We ran LDA on ordered Si0.5Sn0.5 [#166] and found that its incompressibility is 59 GPa.

We ran rVV10 on Sr2TiSnO6 [Fm-3m] (remark: doubtful) and found that its m_e* is 3.26 mₑ.

We ran PBE on InB3N4 [#160] (at 3 GPa) and found that its volume per atom is 8 Å3/atom.

We ran PBE on WS3 [P-421m] and found that its volume per atom is 38 Å3/atom.

When LuAl2 [#227] (on the lattice of YAl2) is calculated with PBE, the DOS within ~0.2 eV of E_F is 0.596 states/eV per atom.

We ran GW (G₀W₀@PBE) on ordered Ga0.25Al0.75As0.25Sb0.75 [#8] and found that its calculated direct gap E_g,dir is 1.150 eV.

We ran PBEsol+SOC on GaAl2 [P-3m1] (+3% uniaxial strain along [0001], other dimensions held) and found that its DOS within ~0.2 eV of E_F is 0.390 states/eV per atom and its mean carrier speed at the Fermi energy is 14.34 10⁵ m/s.

We ran r²SCAN on ordered Cs0.5Na0.5NbO3 [#123] and found that its ΔE_f is -2.6 eV/atom.

We ran r²SCAN on ordered SnSe0.2Te0.8 [#139] (remark: doubtful: it includes the strain energy of another functional's geometry) and found that its ΔE_f is -0.3 eV/atom.

We ran RPBE on LaYAl2O6 [#121] and found that its m_e* is 0.65 mₑ.

When Sn [Pm-3m] is calculated with vdW-DF-cx, the elastic stiffness constant C44 is 4.52 GPa and the Poisson's ratio (Hill) is 0.368. Experiment gives Sn (I41/amd) a Poisson's ratio of 0.33 (293 K, annealed).

We ran SevenNet-0 (machine-learned potential) on ScInO3 [#155] and found that its Voigt–Reuss–Hill shear modulus is 59.65 GPa, its Young's modulus (Voigt–Reuss–Hill average) is 159.1 GPa, its elastic stiffness constant C11 is 256.9 GPa, its elastic stiffness constant C12 is 140.6 GPa, its elastic stiffness constant C13 is 111.0 GPa and its elastic stiffness constant C33 is 209.8 GPa.